DFT results

compound  space group  case  theory  result
YAu  Cmcm  -  HSE12  DOS near E_F (about ±0.2 eV) 0.590 states/eV per atom; Fermi velocity averaged over the Fermi surface 4.355 10⁵ m/s
CdPtSn2O6  Cmmm  pressure: 1.5 GPa  DFT (r2SCAN)  DOS near E_F (about ±0.2 eV) 0.060 states/eV per atom